First-principles data

| compound | symmetry | system | functional | result |
|---|---|---|---|---|
| IrRh2Co2Ni3 | Fmmm, orthorhombic | - | MACE-MPA-0 (machine-learned potential) | atomic volume 12.5 Å^3/atom |
| ZrPd2Cu (100) | Pmmn, orthorhombic | 6.8 Å thick film | rev-vdW-DF2 | work function 4.44 eV |